Calculated properties

| formula | space group | case | theory | ΔEf [eV] |
|---|---|---|---|---|
| tetragonal Y4CNO2 | I4/mmm | neutral Y-site vacancy (next to 1 C, 1 N and 4 O), 32-atom supercell, referenced to the pure elements | DFT-r2SCAN | 2.26 |